Simulation summary

HfO2: polar orthorhombic HfO2 with 2 O, 1 Zr and 2 H added, and 1 Hf removed, in charge state +2, structure 608dba by r²SCAN => E − E_initial -0.24 eV
²H at 500 °C and +1.2 GPa in iridium with 10 parts per million of titanium impurity by PBE (remark: positive pressure is hydrostatic tension) => Em 0.405 eV, binding energy to the trap 0.149 eV
Cd4SiSe6 [Cc] by r²SCAN+rVV10 => formation energy from the elements -0.7 eV per atom
C-face 3C-SiC(111) terminated with 2/3 H and 1/3 Cl under +2% strain by PBEsol => grafting energy 0.289 eV per site
europium(III) fluoride (EuF3) [P6_3/mmc, #194] by r²SCAN => formation energy from the elements -4.0 eV per atom [experiment: EuF3 (orthorhombic, Pnma): formation enthalpy -1619.2 kJ/mol (298 K)]
strontium gallium tantalate (Sr2GaTaO6) [I4/m, #87] by r²SCAN => formation energy from the elements -3.1 eV per atom
SnGeO3 [P-31c] by HSE06+D3 => formation energy from the elements -1.6 eV per atom
Ta Σ5(310) boundary decorated with two B atoms by PBE => grain boundary energy -1.09 J m⁻², W_sep 5.08 J m⁻², embrittling potency of the solute -1.74 eV per solute, weakest-bound solute segregation energy -2.74 eV